Computed values

hydroxylated α-Al2O3(0001), with 15.3 bridging OH per nm², band of the skeletal bend at C bonded to three C (2 modes per cell) at the reacting site after the step O-H* + Hf(MeCp)2Me(OMe) → O-Hf(MeCp)2(OMe)* + CH4, 1.4 nm² cell by r2SCAN+rVV10 (remark: not checked against measurements; the product may have lower forms) => infrared intensity I_⊥ (per cell, field perpendicular to the surface plane) 5.7 km/mol
bare Si(001)-2×1, band of the bend of SiH bonded to three Si (2 modes per cell) at the reacting site after the step GeH4(g) → GeH3* + H* (at the two atoms of one dimer (bare Si and bare Si)), cell area 2.4 nm² by rev-vdW-DF2 (remark: not checked against measurements; the product may have lower forms) => infrared intensity I_⊥ (per cell, field perpendicular to the surface plane) 0.3 km/mol
otherwise H-covered Ge(001)-2×1, band of the antisymmetric Si-H stretch of SiH3 bonded to Ge (4 modes per cell) at the reacting site after the step Si2H6(g) → SiH3* + SiH3* (at the two atoms of one dimer (bare Ge and bare Ge)), 2.6 nm² cell by DFT (PBEsol) (remark: not checked against measurements; the product may have lower forms) => infrared intensity I_⊥ (per cell, field perpendicular to the surface plane) 12 km/mol
hydroxylated (-111) surface of monoclinic HfO2 with 2.3 terminal OH/nm² and 2.3 bridging OH/nm², band of the antisymmetric C-H stretch of CH3 bonded to Si (mixed with the antisymmetric C-H stretch of CH3 bonded to N; 5 modes per cell) at the reacting site after the step O-H* + SiMe2(NMe2)2 → O-SiMe2(NMe2)* + HNMe2, cell area 1.3 nm² by rev-vdW-DF2 (remark: not checked against measurements; the product may have lower forms) => infrared intensity I_⊥ (per cell, field perpendicular to the surface plane) 12 km/mol
Q³ α-cristobalite SiO2(101) surface (4.9 SiOH nm⁻²), band of the O-H stretch of OH bonded to Hf (the 2nd highest in wavenumber of 3 such; one mode per cell) at the reacting site before the step Hf-O-H* + HfCl4 → Hf-O-HfCl3* + HCl (earlier: HfCl4 binds at O-H and loses Cl as HCl, then H2O replaces the grafted group's Cl with OH, releasing HCl (three times)), cell area 1.6 nm² by DFT (PBEsol) (remark: not checked against measurements) => infrared intensity I_⊥ (per cell, field perpendicular to the surface plane) 0.8 km/mol
clean Ru(0001) surface, band of the Ru-O stretch of O bonded to Mo and Ru (mixed with the skeletal bend at Mo bonded to Cl, two O and three Ru; Mo-Cl stretch of Cl bonded to Mo; the higher in wavenumber of 2 such; one mode per cell) at the reacting site after the step MoO2Cl2 → MoO2Cl* + Cl*, cell area 1.0 nm² by DFT (PBEsol) (remark: not checked against measurements; the product may have lower forms) => infrared intensity I_⊥ (per cell, field perpendicular to the surface plane) 17 km/mol
NH2/NH-terminated β-Si3N4(0001) (6.0 NH2 nm⁻², 6.0 NH nm⁻²), band of the bend of NH bonded to two Si (one mode per cell) at the reacting site after the step N-MoF5* + N2H4 → N-MoF4(NHNH2)* + HF (earlier: MoF6 binds at N-H and loses F as HF; one surface proton had also moved), cell area 1.5 nm² by DFT (PBEsol) (remark: not checked against measurements; the product may have lower forms; rough, from few k-points) => IR intensity per cell summed over both in-plane directions 250 km/mol
hydrogen-terminated Si0.5Ge0.5(100) (2×1 reconstruction, one hydrogen atom at each end of every dimer), band of the umbrella of CH3 bonded to N (mixed with the antisymmetric deformation of CH3 bonded to N; 7 modes per cell) at the reacting site after the step Si-H* + Hf(NMe2)4 → Si-Hf(NMe2)3* + HNMe2, cell area 1.2 nm² by DFT (PBEsol) (remark: not checked against measurements; one random arrangement of the alloy; the product may have lower forms; rough, from few k-points) => IR intensity per cell summed over both in-plane directions 15 km/mol